Simulation summary

formula  space group  system  functional  remark  result
PtSi  Pnma  free-standing 1.19 nm thick (001) film, 16 atomic layers, both faces Si-terminated and cut 0.66 Å above the next Pt layer, 300 K, current along [100]  r²SCAN  not checked against measurements  ballistic Landauer conductance per unit width at μ − E_F = -0.2 eV 4.94 G₀/nm; ballistic Landauer conductance per unit width at μ − E_F = -0.1 eV 4.44 G₀/nm; ballistic Landauer conductance per unit width at μ − E_F = +0.1 eV 4.22 G₀/nm; ballistic Landauer conductance per unit width at μ − E_F = +0.2 eV 5.21 G₀/nm
α-cristobalite SiO2(101) with 2.4 OSiMe3 and 2.4 OH per nm²  -  surface O atom (bonded to Si, and to O of the adsorbate; 5.5 Å below the adsorbate-free surface's top heavy atom) beside adsorbed atomic O, coverage 0.61 per nm²  r²SCAN on r²SCAN+rVV10 geometries  one of several forms of this termination; at best metastable, as a reacted form is lower; a bond of the surface opens  O Bader charge (ground state) -0.83 e
Re on Mg(0001) in pseudomorphic registry  -  1 ML coverage  r²SCAN+rVV10  -  Φ 4.68 eV; shortest bond from the contact layer to a substrate Mg atom 2.76 Å; layer-resolved Hirshfeld spin moment per atom of the top layer, absolute value 1.95 Bohr magnetons; top-layer d-band center, ε_d − E_F -0.28 eV
4H-carborundum  -  C interstitial, 4H polytype, charge -1, spin 1/2, about Cs symmetry, nucleus: C with 4 Si at 1.85 to 1.89 Å, 2.8 Å from the atom with the most spin, mean of 2 alike  r²SCAN on HSE06 geometries  -  integrated spin magnetization in the atom's Voronoi volume 0.019 electrons
F-adsorbed TiN(100) (θ = 8.4 F/nm², initially adsorbate-free surface)  -  removal of one surface atom as NF3(g), in-plane supercell area: 0.71 nm2  r²SCAN+rVV10  not checked against measurements; an upper bound  ΔE_removal at the most favorable site found, with any ligands drawn from the surface 13.77 eV
monoclinic ZrO2  P21/c  interstitial N, charge 0, spin 1/2, about C1 symmetry, nucleus: Zr with 7 O at 2.05 to 2.35 Å and 1 N at 2.74 Å, 2.74 Å from the atom with the most spin  PBEsol on HSE06 geometries  this charge is never the stable one; the isotropic part is numerically unsure by about 3 MHz; the isotropic part lacks core polarization  a_iso(⁹¹Zr) 3.02 MHz
HCl adsorbed on aminated monoclinic HfO2(001), with 3.8 bridging NH2 and 3.8 bridging OH per nm²  -  coverage 0.95 per nm², intact  r²SCAN+rVV10  the surface is metastable, as it has a lower form; at best metastable, as a reacted form is lower in r2SCAN+rVV10  Bader net charge on the adsorbed molecule or its fragments -0.06 e; vacuum-level change caused by the adsorbate 0.60 eV
an interstitial N2 molecule in amorphous In-Ga-Zn oxide (In:Ga:Zn = 10:1:1)  -  charge 0, as an N2 molecule, with N bonded to no metal, and N bonded to no metal  r²SCAN  a learned potential made the glass  nitrogen–nitrogen bond length 1.098 Å; ω_max of the defect (harmonic, host fixed) 2337 cm⁻¹; average partial charge of that nitrogen from Bader analysis -0.06 e
orthorhombic LiIrB  Fddd  relaxed using the r2SCAN functional, a the shortest axis and c the longest  LAK  -  (ρ₀λ)_a, constant mean free path 56.9 ×10⁻¹⁶ Ω m²; resistivity–mean free path product for transport along b, constant-λ approximation 41.2 ×10⁻¹⁶ Ω m²; product of bulk resistivity and electron mean free path for current along c, with constant mean free path 80.2 ×10⁻¹⁶ Ω m²; ρλ (constant λ, from direction-averaged σ) 55.2 ×10⁻¹⁶ Ω m²
InGaZnO4 (amorphous, quench rate = 3 K/ps)  -  O atom (bonded to 3 Ga; 2.91 Å from the defect) at an O vacancy (charge +2; the missing O was bonded to 3 In; nearest metals In at 1.9 Å, In at 2.3 Å, In at 2.3 Å, Ga at 3.0 Å and Ga at 3.5 Å)  HSE06 on r²SCAN geometries  such values missed their lab check; a learned potential made the glass  ¹⁷O quadrupolar coupling constant C_Q 5.36 MHz
tetragonal PdTeI  P4_2/mmc  r2SCAN-relaxed structure  HSE  without dispersion, so weakly bound layers or chains may lie too far apart  (ρ₀λ)_a, constant mean free path 358 ×10⁻¹⁶ Ω m²; product of bulk resistivity and electron mean free path for current along c, with constant mean free path 10.2 ×10⁻¹⁶ Ω m²; ρλ (constant λ, from direction-averaged σ) 29.1 ×10⁻¹⁶ Ω m²
β-Ga2O3  C2/m  interstitial Cl  HSE  a lower state may be missing; this method missed its lab check  most positive stable charge state 1 e; lowest value of q among the stable charge states -1 e